Simulation summary

[DFT-HSE06] Rb3Lu2InO6 (Cm): magnetic moment = 0.00 μB per atom
[DFT-PBE] Ge2SiO6 (Fdd2): volume = 16.2 Å³ per atom